First-principles data

Calculations on the 12 O atoms (those within 4 Å of the defect) at an O vacancy (charge +2; the missing O was bonded to 2 In, 1 Ga and 1 Zn; nearest metals Ga at 2.2 Å, Zn at 2.4 Å, In at 2.4 Å, In at 3.0 Å and Zn at 3.4 Å) in amorphous InGaZnO4 with DFT (r2SCAN) (remark: not checked against measurements; a learned potential made the glass; without the cell's charged background, about 0.2 eV higher per unit of positive charge) yield a mean initial-state chemical shift in O 1s binding energy with respect to the same sites in the defect-free host of 0.16 eV.